Calculated properties

bare TiN (100) substrate, surface N atom (bonded to 5 Ti, and to Si of the adsorbate; 0.3 Å above the adsorbate-free surface's top heavy atom) beside the adsorbed product of the step SiMe3(NHSiMe3) → SiMe3* + NHSiMe3*, at a coverage of 0.86/nm² | r²SCAN+rVV10 (remark: the program warned about the relaxation's electronic state; the product may have lower forms) | shortest bond length N-Ti: 2.24 Å | longest bond length N-Ti: 2.43 Å | bond length N-Si (to the adsorbate): 1.75 Å